Calculations on Ir(211): cyclo[C(CH$_{3}$)CH$_{2}$CH$_{2}$CH$_{2}$CH$_{2}$]* → cyclo[C(CH$_{3}$)CH$_{2}$CH$_{2}$CH$_{2}$CH]* + H* with optB88-vdW//rev-vdW-DF2 (remark: the same calculation in rev-vdW-DF2 missed its lab check) yield an activation barrier from the adsorbed reactant of 0.13 eV.
With optB88-vdW//r²SCAN+rVV10, we obtain for the reaction O-H* + HfCl4 → O-HfCl3* + HCl at a full inhibitor layer of butanethiol (bound by BuSH + OH* → C4H9S* + H2O; 5.2 per nm²), less one molecule per cell, on amorphous InGaZnO$_{4}$ film surface with an areal OH density of 6.9/nm² (in-plane cell area 1.16 nm²) (remark: not checked against measurements; one patch of a glass that a learned potential made; the separated products may be too high; the slab has a lower form) a reaction energy (from the separated reactants to the separated products) of -0.30 eV.
With PBEsol (partly with r²SCAN force constants) + T-matrix and Boltzmann transport, we obtain for Be$_{\mathrm{C}}$ in zinc-blende SiC (net charge +4, off-centre Be in the optimised geometry, akin to an interstitial with an adjacent vacancy, scattering by mobile carriers omitted) (remark: the same calculation in r2SCAN missed its lab check on dopants that give free carriers; the defect's scattering is probably a little low; may not be converged in the phonon mesh; from a small supercell, whose images affect the defect strongly) a lattice thermal conductivity at 300 K (1e17 defects/cm³) of 481 W/(m K), a lattice thermal conductivity at 300 K (1e18 defects/cm³) of 466 W/(m K), a lattice thermal conductivity at 300 K (1e19 defects/cm³) of 378 W/(m K), a lattice thermal conductivity at 300 K (1e20 defects/cm³) of 205 W/(m K) and a lattice thermal conductivity at 300 K (1e21 defects/cm³) of 87.2 W/(m K).
With r²SCAN, we obtain for defect complex of Si_In and H near the interface of amorphous Al$_{2}$O$_{3}$ on amorphous In$_{3}$GaZn$_{2}$O$_{8}$ (within non-crystalline In$_{3}$GaZn$_{2}$O$_{8}$, 2.3 Å from interface no. 1) (remark: one site in one model; includes a wider rearrangement of the stack; not checked against measurements) a binding energy (positive if bound) relative to a free H atom (Fermi level at the VBM of amorphous In3GaZn2O8) of 4.44 eV, a binding energy (positive if bound) relative to a free H atom (Fermi level at mid-gap of amorphous In3GaZn2O8) of 3.85 eV and a binding energy (positive if bound) relative to a free H atom (Fermi level at the CBM of amorphous In3GaZn2O8) of 3.26 eV.